PBEsol run on SiO2(101) (α-cristobalite, 4.9 single silanols/nm²), band of the bend of OH bonded to Si (mixed with the Si-O stretch of OH bonded to Si; motion of the slab's own bonds; the lower in wavenumber of 2 such; 3 modes per cell) at the reacting site after the step B-O-H* + HfCl4 → B-O-HfCl3* + HCl (earlier: BCl3 binds at O-H and loses Cl as HCl, then H2O replaces the grafted group's Cl with OH, releasing HCl (twice)), cell area 1.6 nm² (remark: not checked against measurements; the product may have lower forms; rough, from few k-points) finished: infrared intensity (per cell, summed over both in-plane directions) = 390 km/mol